DFT results

Compound, Space group, System, Method, Remark, Result
hexagonal PuCl₃, P6₃/m, -, LDA+U, -, magnetic moment per atom 1.25 μ_B/atom
trigonal Co₂AgAl₃, P3m1, -, LDA, -, magnetic moment per atom 0.50 μ_B/atom
tetragonal Ga₂AlAs₃, I-4m2, "biaxial ε_∥ = -2.4%, (001) plane", GW (G₀W₀@PBE), -, calculated lowest direct band-gap energy E_dir 1.911 eV
tetragonal PtCu₅, P4/mmm, -, BLYP, doubtful: it includes the strain energy of another functional's geometry, heat of formation 0.01 eV atom⁻¹
TiCoBi, F-43m, -, PBEsol, -, static dielectric constant ε_0 33.6
CsCl-type CuTi, -, -, PBEsol, -, N(E) within ~0.2 eV of E_F 0.906 states/eV per atom; average v_F 2.831 10⁵ m/s; spin polarisation near the Fermi level -0.58 %; largest atomic spin magnetic moment 0.493 μB
monoclinic C₆H₆S₄, P2₁, -, HSE06+D3, -, calculated lowest direct band-gap energy E_dir 2.324 eV
orthorhombic KGeO₂H, Cmcm, -, vdW-DF-cx, -, lowest optical phonon frequency at Γ (imaginary shown as negative) -103.1 cm-1